{"compound": "interstitial W atom in porous organosilicate glass (SiCOH) with two methyls per three Si atoms", "system": "defect charge 0, ensemble average over cells", "method": "r2SCAN+rVV10 on r2SCAN geometries", "remark": "not checked against measurements; the glass is a bond-switching model; a saddle is unconfirmed; a lower path may be missing; charge or spin leaves the guest in some cells; an electronic state is unsure", "migration energy barrier to a distance of 10 Å, referenced to the lowest site [eV]": 4.83}
{"compound": "polar orthorhombic hafnium(IV) oxide", "space_group": "Pca21, no. 29", "system": "interstitial H paired with an Y atom occupying a Hf lattice site (H_i–Y_Hf), charge -1, spin 1/2, about C1 symmetry, nucleus: Hf with 7 O at 2.03 to 2.26 Å, 4.35 Å from the atom with the most spin", "method": "r2SCAN on HSE06 geometries", "remark": "this charge is never the stable one; the electron may be partly the host's own; the isotropic part lacks core polarization", "isotropic component of the ¹⁷⁷Hf hyperfine tensor [MHz]": 18.4, "dipolar ¹⁷⁷Hf hyperfine coupling constant T (A∥ = a_iso + 2T) [MHz]": 0.86}
{"compound": "In3AlAs4", "space_group": "P-43m, no. 215", "system": "Pt atom occupying an In lattice site (Pt_In), atomically ordered alloy", "method": "r2SCAN+rVV10 with HSE06 band edges", "remark": "unreliable, as a larger cell changes the relaxation energy greatly", "Franck–Condon shift for hole capture at charge -1 [eV]": 0.19, "mean phonon energy ħω for hole capture at q = -1 [meV]": 18}
{"compound": "palladium adatom on molybdenum (100)", "method": "RPBE", "remark": "the same calculation in r2SCAN+rVV10 missed its lab check on barriers; probably depends on the cell's size", "activation energy for adatom exchange with a surface atom [eV]": 1.021}